SrTh(BO3)2 (space group R-3) by r2SCAN => hole mass (in the ab plane) 3.8 m_e, hole mass (along c) 3.5 m_e
TlHg3Cl7 (space group C2/m) by r2SCAN+rVV10 => hole mass (at 4° from the normal to the ab plane) 0.30 m_e, hole mass (at 4° from a) 5.7 m_e, hole mass (along b) 12 m_e